First-principles data

- C8H12N2O3 (space group P21, monoclinic): r2SCAN+rVV10 electron mass (along b) 1.3 m_e, electron mass (at 2° from the normal to the ab plane) 1.4 m_e, electron mass (at 2° from a) 2.2 m_e
- Cs2Rb2TeSe (space group P4mm): HSE06 calculated band gap 2.7 eV
- La3Si2O (space group C2/c, monoclinic): r2SCAN nearest neighbours (La–O) 2.25 Å, nearest neighbours (Si–Si) 2.43 Å
- LaPd2Au3 (space group P6/mmm, hexagonal): r2SCAN interband ε2 (0.5 eV) 85, interband ε2 (0.75 eV) 89, interband ε2 (1 eV) 55, interband ε2 (1.25 eV) 31, interband ε2 (1.5 eV) 21, interband ε2 (2 eV) 18
- MgPt6Sn (space group P4/mmm, tetragonal): r2SCAN bulk modulus 215 GPa
- Mg3RhAu2Ga3 (space group P-62m, hexagonal): r2SCAN permittivity at 633 nm (ε1) -16, permittivity at 633 nm (ε2) 20
- CsAuGa2 (space group Cmcm, orthorhombic): r2SCAN states at the Fermi level per eV per atom of its element (Au 5d) 0.12, states at the Fermi level per eV per atom of its element (Ga 4s) 0.088, states at the Fermi level per eV per atom of its element (Ga 4p) 0.68
- La2YZnO (space group P4/mmm, tetragonal): r2SCAN volume 24 Å³/atom
- K4LiPa3Te8 (space group R-3m, rhombohedral): HSE06 calculated gap of one spin 2.30 eV
- Y2Al3 (space group Immm, orthorhombic): r2SCAN reflectance (450 nm) 48 %, reflectance (550 nm) 53 %, reflectance (633 nm) 55 %, reflectance (650 nm) 55 %
- BaPdPtAu3 (space group P-6m2, hexagonal): r2SCAN permittivity at 633 nm (ε1) -3.1, permittivity at 633 nm (ε2) 14
- C6H8ClNO3 (space group P21/c, monoclinic): r2SCAN+rVV10 mean Bader basin volume (C) 9.5 Å³, mean Bader basin volume (H) 4.0 Å³, mean Bader basin volume (O) 18.0 Å³, mean Bader basin volume (N) 12.8 Å³, mean Bader basin volume (Cl) 34.1 Å³